r2SCAN+rVV10 run on RbCeAuSe3 (Cmcm) finished: per-atom electron population of the occupied Rb(4p) states = 6.0, VBM-referenced center of mass of the occupied Rb 4p partial DOS = -10.66 eV, per-atom electron population of the occupied Ce(5d) states = 2.2, per-atom electron population of the occupied Ce(4f) states = 1.1, VBM-referenced center of mass of the occupied Ce 4f partial DOS = -0.78 eV, per-atom electron population of the occupied Au(5d) states = 9.6
r2SCAN+rVV10 run on CsNaMgI4 (P2_1/m, No. 11) finished: theoretical smallest direct band-gap energy E_g,dir = 4.17 eV, theoretical E_g (with SOC) = 3.95 eV
r2SCAN run on Mg2Zn2Ga (Immm, No. 71) finished: single-crystal elastic constant C11 = 156 GPa, single-crystal elastic constant C12 = 49.5 GPa, single-crystal elastic constant C13 = 13.6 GPa, single-crystal elastic constant C22 = 125 GPa, single-crystal elastic constant C23 = 36.2 GPa, single-crystal elastic constant C33 = 102 GPa
r2SCAN run on BaAg6P2 (P4/mmm, No. 123) finished: nearest-neighbour bond length d(Ag–P) = 2.55 Å, NN Ag–Ag separation = 2.89 Å, nearest-neighbour bond length d(Ba–P) = 3.46 Å
r2SCAN+U run on Fe2V4O13 (P2_1/c, No. 14) finished: modulus of rigidity (G) = 29.6 GPa, Young's modulus E = 71.4 GPa, Poisson's ratio = 0.20, density = 3.09 g/cc, incompressibility K = 36.8 GPa, elastic anisotropy (universal index) = 1.0 [observed: Fe2V4O13 (phase not stated): density 3.12 g/cm³ (crystalline phase)]
r2SCAN run on ordered YCu2Ga1.5Al0.5 (P-4m2, No. 115) finished: nearest-neighbour bond length d(Cu–Ga) = 2.37 Å, nearest-neighbour bond length d(Cu–Al) = 2.46 Å, nearest-neighbour bond length d(Y–Ga) = 3.11 Å
r2SCAN run on NaTbSeS (R3m, No. 160) finished: atomic volume = 24.2 Å³ per atom
r2SCAN+rVV10 run on Be(IO3)2 (C2/c, No. 15) finished: atomic volume = 14.7 Å³ per atom